Calculated properties

compound; symmetry; system; method; result
(110)-oriented NaGe2N3 surface; Cmc21; film 15.1 angstroms in thickness; DFT-PBE; CBM depth below vacuum 2.70 eV
GaAlSb2; R3m; neutral Al on the Sb site (next to 3 Al and 1 Ga), 28-atom host supercell; DFT-PBE; "average outward breathing displacement of the defect's nearest neighbours -0.113 Å; maximum displacement of a host atom from its unrelaxed position 0.181 Å"
ZrNCl; R-3m; sheet, 1 layer; DFT (LDA); cleavage energy E_cl 0.16 J m-2
α-Ge; -; neutral monovacancy, 32-atom host supercell; DFT-PBEsol; "average outward breathing displacement of the defect's nearest neighbours -0.403 Å; maximum displacement of a host atom from its unrelaxed position 0.403 Å"
Al3GaN4; P-43m; -; PET-OMat-S (machine-learned potential); formation energy -1.21 eV/atom
(10-10)-oriented NbMo2 surface; P-3m1; film 3.9 angstroms in thickness; DFT-r2SCAN; workfunction 4.21 eV
CdHgS2; -; film with its surfaces parallel to the (11-20) planes, around 8 angstroms thick, outermost sulfur swapped out for selenium; DFT-HSE06; calculated minimum direct band gap 2.225 eV
2H-CrSe2; -; neutral interstitial B atom, in-plane strain: +1% biaxial, plane: (0001), cell size: 24 atoms, μ_Se at the Se-rich limit; rev-vdW-DF2; defect formation enthalpy ΔH_f 1.80 eV